DFT results

TiRh (space group P2/m); PET-OMat-S (machine-learned potential); ΔHf: -0.75 eV/atom [experiment: TiRh (phase not stated): formation enthalpy = -143 kJ/mol (calorimetry at 1400 K, high-temperature mixing calorimetry)]
PtSn2S6 (space group P-31m); rVV10; ΔHf: -0.52 eV/atom
MgAs2P2 (space group P21/c); PBEsol+D3; ΔHf: -0.22 eV/atom
CuRuTi4 (space group P4/mmm); PBEsol; ΔHf: -0.30 eV/atom
ordered Rb0.5K0.5NaSe (space group P4mm); TM; ΔHf: -1.15 eV/atom
MoTi4 (space group I4/m); r²SCAN+rVV10; ΔHf: -0.03 eV/atom
B5N3PAs (space group Imm2); vdW-DF-cx (remark: doubtful: it includes the strain energy of another functional's geometry); ΔHf: -0.53 eV/atom
ordered W0.5Mo0.5Ru (space group I4/mmm); LDA; ΔHf: 0.06 eV/atom
Sr3PbS4 (space group P4/mmm); r2SCAN; ΔHf: -2.04 eV/atom
strontium aluminum niobate (space group P4/mmm); LDA (remark: doubtful: it includes the strain energy of another functional's geometry); ΔHf: -3.58 eV/atom
Pt6ScY2Ca3 (space group C2); PBEsol; ΔHf: -0.98 eV/atom
AlCuI4 (space group I-4); N12; ΔHf: -0.50 eV/atom
BiMg4AsN6 (space group Cm); PBEsol; ΔHf: -0.34 eV/atom
AgIrSc2 (space group P4/mmm); MACE-MPA-0 (machine-learned potential); ΔHf: -0.63 eV/atom
Y2SrP (space group R-3m); r2SCAN; ΔHf: -0.83 eV/atom
Cd2Pb2AsP2Sb (space group C2); r2SCAN; ΔHf: 0.00 eV/atom